Relaxed structures from a DFT study of the aqueous equilibrium [Hf(C2O4)2(H2O)4] ⇌ [Hf(C2O4)2(OH)(H2O)2]⁻ + H2O + H⁺; ligand, in any protonation state: oxalate

They can include metastable forms and fragments. Learned potentials proposed many of the starting structures.

A dissolved species (4 C, 5 H, 1 Hf and 11 O atoms, charge -1, singlet), relaxed in B3LYP-D4 in a continuum of water:
21
pbc="F F F"
Hf -0.266 -0.016 -0.318
O -0.939 1.936 0.343
C -0.375 3.021 -0.068
O -0.706 4.163 0.229
C 0.826 2.751 -1.025
O 1.022 1.494 -1.233
O 1.479 3.673 -1.503
O -0.187 -2.154 0.161
C -0.875 -2.647 1.133
O -0.891 -3.822 1.484
C -1.732 -1.571 1.866
O -1.578 -0.389 1.375
O -2.46 -1.871 2.807
O -1.624 -0.163 -1.727
O 1.406 0.042 1.251
O 1.245 -1.041 -1.669
H -1.804 -0.7 -2.508
H 2.229 0.52 1.057
H 1.658 -0.772 1.717
H 1.556 -1.925 -1.413
H 2.016 -0.528 -1.962

A dissolved species (4 C, 7 H, 1 Hf and 12 O atoms, charge -1, singlet), relaxed in B3LYP-D4 in a continuum of water:
24
pbc="F F F"
Hf 0.23 -0.177 0.297
O 1.874 0.542 -0.985
C 2.187 1.786 -1.026
O 3.083 2.29 -1.701
C 1.291 2.66 -0.099
O 0.412 1.965 0.539
O 1.444 3.875 -0.019
O -0.675 -0.206 -1.712
C -1.898 0.136 -1.92
O -2.47 0.138 -3.008
C -2.642 0.57 -0.62
O -1.909 0.497 0.428
O -3.818 0.934 -0.661
O 1.032 -2.041 -0.869
O 1.728 -0.805 1.524
O -0.422 0.194 2.496
O -1.038 -2.052 0.75
H 0.723 -2.038 -1.792
H 2 -2.109 -0.916
H 2.565 -1.106 1.146
H -1.382 0.234 2.639
H -0.061 -0.434 3.142
H -1.702 -1.975 1.454
H -0.552 -2.877 0.913

A dissolved species (4 C, 3 H, 1 Hf and 10 O atoms, charge -1, singlet), relaxed in B3LYP-D4 in a continuum of water:
18
pbc="F F F"
Hf -0.117 -0.521 -0.243
O -0.809 -0.436 1.758
C -1.914 0.176 2.058
O -2.391 0.289 3.176
C -2.618 0.789 0.802
O -1.963 0.563 -0.292
O -3.67 1.402 0.902
O 1.069 1.275 -0.325
C 2.296 1.272 0.082
O 3.057 2.229 0.092
C 2.755 -0.134 0.593
O 1.824 -1.03 0.496
O 3.884 -0.315 1.025
O -0.558 -2.375 -0.694
O -0.04 -0.15 -2.438
H -0.224 -3.148 -1.165
H -0.627 -0.638 -3.041
H 0.046 0.753 -2.787

A dissolved species (4 C, 5 H, 1 Hf and 11 O atoms, charge -1, singlet), relaxed in B3LYP-D4 in a continuum of water:
21
pbc="F F F"
Hf -0.404 -0.076 0.094
O -0.782 -0.147 -2.041
C -1.03 0.921 -2.72
O -1.281 0.972 -3.919
C -0.981 2.214 -1.849
O -0.721 1.968 -0.61
O -1.177 3.32 -2.34
O 0.318 -2.012 -0.565
C 0.915 -2.823 0.241
O 1.359 -3.929 -0.048
C 1.034 -2.258 1.689
O 0.524 -1.081 1.806
O 1.565 -2.908 2.584
O -2.248 -0.591 0.539
O -0.388 1.336 1.87
O 1.764 0.586 -0.281
H -2.798 -0.599 1.332
H 0.187 1.121 2.623
H -0.31 2.29 1.699
H 1.975 1.534 -0.322
H 2.483 0.162 0.217

A dissolved species (4 C, 5 H, 1 Hf and 11 O atoms, charge -1, singlet), relaxed in B3LYP-D4 in a continuum of water:
21
pbc="F F F"
Hf 0.193 -0.212 0.296
O -1.652 -1.389 0.078
C -2.545 -1.036 -0.779
O -3.613 -1.605 -0.989
C -2.153 0.248 -1.587
O -1.008 0.731 -1.243
O -2.901 0.703 -2.446
O 0.885 1.719 0.998
C 1.98 2.242 0.557
O 2.457 3.316 0.903
C 2.687 1.345 -0.504
O 2.042 0.251 -0.737
O 3.74 1.687 -1.029
O 0.906 -1.368 1.706
O -1.32 0.656 1.764
O 0.617 -1.812 -1.274
H 0.188 -2.678 -1.177
H -0.979 1.239 2.463
H 0.881 -2.107 2.323
H -1.951 0.046 2.18
H 1.548 -1.975 -1.502

A dissolved species (4 C, 7 H, 1 Hf and 12 O atoms, charge -1, singlet), relaxed in B3LYP-D4 in a continuum of water:
24
pbc="F F F"
Hf 0.087 -0.268 0.264
O 1.543 1.304 0.614
C 2.136 1.925 -0.348
O 2.969 2.817 -0.22
C 1.693 1.426 -1.759
O 0.853 0.459 -1.705
O 2.146 1.945 -2.779
O -1.486 1.062 -0.503
C -2.729 0.843 -0.262
O -3.668 1.563 -0.597
C -2.977 -0.483 0.525
O -1.895 -1.106 0.818
O -4.121 -0.841 0.806
O -0.701 1.056 2.061
O 2.062 -1.426 -0.293
O -0.549 -1.804 -1.289
O 0.58 -1.335 1.918
H -0.158 0.901 2.852
H -0.668 2.013 1.903
H 2.316 -1.42 -1.23
H 2.12 -2.351 -0.004
H 0.098 -2.204 -1.893
H -1.148 -2.51 -0.995
H 1.499 -1.562 2.115

A dissolved species (4 C, 3 H, 1 Hf and 10 O atoms, charge -1, singlet), relaxed in B3LYP-D4 in a continuum of water:
18
pbc="F F F"
Hf -0.024 -0.243 -0.539
O -0.907 -1.709 0.748
C -0.177 -2.354 1.602
O -0.567 -3.199 2.394
C 1.331 -1.94 1.533
O 1.554 -1.027 0.637
O 2.166 -2.449 2.264
O 1.238 1.407 -1.053
C 1.143 2.537 -0.426
O 1.832 3.528 -0.622
C 0.014 2.534 0.658
O -0.607 1.401 0.725
O -0.211 3.524 1.341
O 0.3 -1.149 -2.244
O -2.094 0.139 -1.268
H 0.317 -1.021 -3.2
H -2.775 0.506 -0.68
H -2.534 -0.486 -1.869

A dissolved species (4 C, 5 H, 1 Hf and 11 O atoms, charge -1, singlet), relaxed in B3LYP-D4 in a continuum of water:
21
pbc="F F F"
Hf 0.231 0.343 -0.127
O 1.914 -1.015 0.03
C 2.53 -1.195 1.15
O 3.49 -1.934 1.334
C 1.924 -0.349 2.31
O 0.921 0.369 1.929
O 2.388 -0.395 3.443
O -1.13 -1.29 0.337
C -2.293 -1.364 -0.215
O -3.129 -2.241 -0.026
C -2.579 -0.182 -1.203
O -1.601 0.65 -1.296
O -3.649 -0.11 -1.8
O 1.153 1.924 -0.807
O -1.15 1.658 1.122
O 0.534 -0.712 -2.124
H 1.348 2.72 -1.311
H -1.724 2.286 0.653
H -0.758 2.133 1.873
H 0.142 -0.311 -2.917
H 1.438 -0.983 -2.356

A dissolved species with 12 outer waters (4 C, 29 H, 1 Hf and 23 O atoms, charge -1, singlet), relaxed in B3LYP-D4 in a continuum of water:
57
pbc="F F F"
Hf -0.03 -0.325 -0.221
O -1.077 0.03 -2.093
C -1.505 1.194 -2.425
O -2.17 1.464 -3.425
C -1.092 2.299 -1.416
O -0.465 1.829 -0.399
O -1.346 3.485 -1.62
O 0.187 -2.159 -1.433
C 0.844 -3.174 -0.988
O 1.068 -4.221 -1.592
C 1.362 -2.959 0.462
O 1.116 -1.781 0.898
O 1.929 -3.852 1.091
O -1.77 -0.859 0.644
O 0.533 0.559 1.77
O 1.954 0.323 -0.937
H -1.779 -1.17 1.565
H 1.425 0.352 2.165
H 0.288 1.503 1.995
H 2.12 1.278 -1.193
H 2.775 -0.009 -0.465
O -2.847 -0.786 -4.897
H -2.635 0.037 -4.394
H -3.81 -0.775 -5.001
O 2.856 -0.228 2.873
H 2.567 -1.093 3.271
H 3.263 0.282 3.589
O -0.295 3.06 2.092
H -1.223 2.919 2.411
H -0.377 2.999 1.12
O -0.725 -1.379 3.453
H -0.349 -0.6 2.993
H -1.151 -1.024 4.248
O -3.596 1.155 0.552
H -2.969 0.385 0.553
H -4.482 0.763 0.562
O 2.414 2.822 -1.683
H 3.346 3.073 -1.602
H 1.906 3.549 -1.242
O -2.9 2.548 2.798
H -2.963 1.934 3.545
H -3.204 2.024 2.012
O 4.041 -0.572 0.421
H 3.727 -0.444 1.349
H 4.836 -0.025 0.339
O 0.881 4.839 -0.6
H 0.871 4.828 0.37
H 0.007 4.474 -0.862
O -0.085 -4.617 -4.148
H 0.409 -4.529 -3.305
H -0.853 -4.023 -3.991
O -2.026 -2.843 -3.209
H -2.313 -2.101 -3.791
H -1.343 -2.464 -2.624
O 1.83 -2.604 3.757
H 1.924 -3.117 2.928
H 0.903 -2.277 3.73

A dissolved species with 12 outer waters (4 C, 29 H, 1 Hf and 23 O atoms, charge -1, singlet), relaxed in B3LYP-D4 in a continuum of water:
57
pbc="F F F"
Hf -0.243 -0.672 -0.098
O -0.64 -0.766 -2.255
C -0.83 0.299 -2.936
O -1.057 0.346 -4.15
C -0.745 1.592 -2.076
O -0.58 1.334 -0.833
O -0.824 2.714 -2.574
O 0.589 -2.574 -0.78
C 1.196 -3.382 0.025
O 1.716 -4.449 -0.28
C 1.218 -2.866 1.491
O 0.581 -1.757 1.639
O 1.805 -3.474 2.382
O -2.129 -1.196 0.264
O -0.373 0.693 1.709
O 1.828 0.074 -0.368
H -2.533 -1.483 1.116
H -0.66 0.243 2.542
H -0.93 1.521 1.617
H 2.01 1.046 -0.216
H 2.639 -0.443 -0.085
O -1.64 2.506 -5.819
H -1.421 1.812 -5.159
H -1.521 3.338 -5.339
O -3.17 -1.941 2.718
H -2.427 -1.593 3.261
H -3.935 -1.399 2.962
O 3.478 -1.015 3.119
H 2.95 -0.184 3.075
H 2.828 -1.732 3.226
O 2.129 1.404 2.777
H 1.237 1.164 2.44
H 1.967 1.901 3.594
O -1.932 2.822 1.396
H -2.639 2.323 0.908
H -2.351 3.162 2.201
O -3.612 1.181 0.018
H -3.124 0.324 0.077
H -4.48 1.004 0.411
O -0.836 -0.943 3.816
H -0.159 -1.443 3.31
H -0.476 -0.807 4.706
O -0.022 4.222 -0.201
H -0.685 3.825 0.404
H -0.281 3.86 -1.074
O 3.92 -1.32 0.443
H 4.767 -0.921 0.194
H 3.862 -1.224 1.429
O 0.647 -3.672 -3.444
H 0.581 -3.229 -2.575
H 0.146 -3.105 -4.07
O 2.289 2.645 0.224
H 1.482 3.2 0.099
H 2.324 2.454 1.184
O -0.787 -2.151 -5.34
H -0.257 -2.024 -6.142
H -0.894 -1.248 -4.961
